Calculated properties

With r²SCAN, we obtain for Ni4Cu3 (space group I4/mmm) a density of states within about 0.4 eV of the Fermi energy of 0.854 states/eV per atom, an electron spin polarization in an energy window around E_F of -64.29 % and a maximum site-projected spin moment of 0.679 μ_B.
Calculations on neutral Hf_i in titanium hafnium niobium oxide (TiHf2NbO8) (space group P1) (supercell of 36 atoms) with r²SCAN yield a density of states within about 0.4 eV of the Fermi energy of 0.199 states/eV per atom, an electron spin polarization in an energy window around E_F of 46.54 %, a net μ_spin per cell of 2.723 μ_B and a maximum site-projected spin moment of 0.659 μ_B.